Formula  Space group  Method  Formation energy referenced to the F-43m phases of BN and BP [meV atom⁻¹]
B2PN  P-4m2  DFT-PBEsol  532.0